Computed values

zinc-blende InP [F4̄3m], -1.5% axial strain in the [111] direction by GFN1-xTB (tight binding) -> energy relative to the unstrained structure 1.584 meV atom⁻¹, uniaxial stress (+ tensile, − compressive) -1.276 GPa
α-quartz SiO2 [P3121], +1% biaxial strain in the (0001) plane by non-SCC DFTB (tight binding) -> energy relative to the unstrained structure 0.586 meV atom⁻¹, avg. in-plane stress (+ = tension) 0.739 GPa
ordered In₀.₅Ga₀.₅N [P3m1], -2% biaxial strain parallel to (0001) by PBE -> energy relative to the unstrained structure 10.32 meV atom⁻¹, avg. in-plane stress (+ = tension) -6.015 GPa
D022 VAl₃, +4.5% axial strain in the [110] direction by PET-OMAD-S (machine-learned potential) -> energy relative to the unstrained structure 20.64 meV atom⁻¹, uniaxial stress (+ tensile, − compressive) 9.918 GPa
B₂NP [P4̄m2], +1.5% axial strain in the [001] direction by PBE -> energy relative to the unstrained structure 2.755 meV atom⁻¹, uniaxial stress (+ tensile, − compressive) 6.747 GPa
rock-salt CaS, +0.8% biaxial strain parallel to (001) by PBE+D3(BJ) -> energy relative to the unstrained structure 1.123 meV atom⁻¹, avg. in-plane stress (+ = tension) 1.206 GPa
cubic CaF₂, -0.5% biaxial strain parallel to (001) by PBEsol -> energy relative to the unstrained structure 0.630 meV atom⁻¹, avg. in-plane stress (+ = tension) -0.944 GPa
ordered Mg₀.₅Zn₀.₅Se [R3̄m], +2% (0001) biaxial strain, out-of-plane dimension fixed by PBEsol -> energy relative to the unstrained structure 7.537 meV atom⁻¹, avg. in-plane stress (+ = tension) 3.260 GPa
beta-Sn [I41/amd], -1.6% biaxial strain in the (001) plane by PET-OMAD-S (machine-learned potential) -> energy relative to the unstrained structure 5.142 meV atom⁻¹, avg. in-plane stress (+ = tension) -2.036 GPa
Pt [Fm-3m], +1.5% biaxial strain in the (001) plane by SevenNet-l3i5 (machine-learned potential) -> energy relative to the unstrained structure 3.627 meV atom⁻¹, avg. in-plane stress (+ = tension) 2.360 GPa
2H-SiC [P63mc], +4.5% biaxial strain in the (10-10) plane, other dimensions held by PBEsol -> energy relative to the unstrained structure 68.34 meV atom⁻¹, avg. in-plane stress (+ = tension) 21.69 GPa
zinc-blende ZnS, -0.75% axial strain in the [111] direction by PBE -> energy relative to the unstrained structure 0.412 meV atom⁻¹, uniaxial stress (+ tensile, − compressive) -0.832 GPa
wurtzite InN [P63mc], +2.4% biaxial strain in the (0001) plane, other dimensions held by PBEsol -> energy relative to the unstrained structure 16.06 meV atom⁻¹, avg. in-plane stress (+ = tension) 6.983 GPa
face-centered cubic Ir, under uniaxial strain of +3.6% in the [001] direction, other dimensions fixed by MEAM (force field) -> energy relative to the unstrained structure 32.04 meV atom⁻¹, uniaxial stress (+ tensile, − compressive) 19.45 GPa
MgZn₂O₃ [I4̄m2], +4.5% axial strain in the [001] direction by PET-MAD-S 1.6 (machine-learned potential) -> energy relative to the unstrained structure 4.463 meV atom⁻¹, uniaxial stress (+ tensile, − compressive) 2.983 GPa
ZrPtGe [F4̄3m], -2% biaxial strain parallel to (111) by PBE -> energy relative to the unstrained structure 13.89 meV atom⁻¹, avg. in-plane stress (+ = tension) -5.560 GPa
cristobalite-type BPO₄ [I4̄], +0.5% biaxial strain parallel to (110) by PBEsol+D3 -> energy relative to the unstrained structure 0.298 meV atom⁻¹, avg. in-plane stress (+ = tension) 0.956 GPa
SrHgO₂ [R3̄m], -1.5% biaxial strain parallel to (0001) by r²SCAN -> energy relative to the unstrained structure 2.914 meV atom⁻¹, avg. in-plane stress (+ = tension) -1.353 GPa
CuAu-ordered GaAlAs2 [P-4m2], -3.6% uniaxial strain along [001], other dimensions held by SevenNet-l3i5 (machine-learned potential) -> energy relative to the unstrained structure 8.483 meV atom⁻¹, uniaxial stress (+ tensile, − compressive) -3.176 GPa
MgO [Fm3̄m], -1% biaxial strain parallel to (001) by MACE-MPA-0 (machine-learned potential) -> energy relative to the unstrained structure 1.849 meV atom⁻¹, avg. in-plane stress (+ = tension) -3.149 GPa
antifluorite Na₂S, +2% (001) biaxial strain, out-of-plane dimension fixed by PBEsol -> energy relative to the unstrained structure 3.435 meV atom⁻¹, avg. in-plane stress (+ = tension) 1.337 GPa
B1 PbS, +3% biaxial strain parallel to (111) by PW91 -> energy relative to the unstrained structure 11.44 meV atom⁻¹, avg. in-plane stress (+ = tension) 2.249 GPa
fcc Cu, +1% axial strain in the [111] direction by EAM (force field) -> energy relative to the unstrained structure 0.705 meV atom⁻¹, uniaxial stress (+ tensile, − compressive) 1.909 GPa
rock-salt PbSe, -1.5% (111) biaxial strain, out-of-plane dimension fixed by PBEsol -> energy relative to the unstrained structure 4.963 meV atom⁻¹, avg. in-plane stress (+ = tension) -1.780 GPa
CaF2-type PtGa₂, +2% biaxial strain parallel to (110) by LDA (remark: doubtful) -> energy relative to the unstrained structure 3.868 meV atom⁻¹
BeCdSSe [P3m1], -0.75% biaxial strain parallel to (0001) by MACE-MPA-0 (machine-learned potential) -> energy relative to the unstrained structure 0.621 meV atom⁻¹, avg. in-plane stress (+ = tension) -0.619 GPa
HAlO2 [Pmn21], +3% biaxial strain in the (001) plane by PBE -> energy relative to the unstrained structure 14.35 meV atom⁻¹, avg. in-plane stress (+ = tension) 9.865 GPa
zinc-blende ZnSe [F4̄3m], -0.8% biaxial strain parallel to (001) by Stillinger-Weber (force field) -> energy relative to the unstrained structure 0.826 meV atom⁻¹, avg. in-plane stress (+ = tension) -0.726 GPa
ordered Sc₀.₅In₀.₅N [P4/mmm], -2% biaxial strain parallel to (001) by r²SCAN -> energy relative to the unstrained structure 12.46 meV atom⁻¹, avg. in-plane stress (+ = tension) -8.382 GPa
delafossite CuRhO₂ [R3̄m], -0.8% biaxial strain parallel to (0001) by r²SCAN -> energy relative to the unstrained structure 1.216 meV atom⁻¹, avg. in-plane stress (+ = tension) -1.832 GPa
ordered Mg₀.₅Zn₀.₅O [R3̄m], +3% biaxial strain parallel to (0001) by r2SCAN+D3(BJ) -> energy relative to the unstrained structure 19.00 meV atom⁻¹, avg. in-plane stress (+ = tension) 10.56 GPa
wurtzite GaN, -3% axial strain in the [0001] direction by GFN1-xTB (tight binding) -> energy relative to the unstrained structure 6.826 meV atom⁻¹, uniaxial stress (+ tensile, − compressive) -5.623 GPa